Simulation summary

formula & symmetry & case & theory & remark & result \\
\hline
ordered Hf$_{0.5}$Ti$_{0.5}$N & P-6m2, no. 187 & - & LDA & - & electronic density of states near the Fermi level (within about 0.2 eV) 0.262 states/eV per atom; polycrystalline shear modulus in the Voigt-Reuss-Hill approximation 169.0 GPa; E$_{Hill}$ 427.1 GPa; single-crystal elastic constant C11 573.4 GPa; single-crystal elastic constant C12 168.7 GPa; single-crystal elastic constant C13 148.1 GPa \\
Li2AgPd & Fm-3m & (110) surface, 8.4 Å film & PBE & doubtful: it includes the strain energy of another functional's geometry & surface formation energy 0.87 J m⁻² \\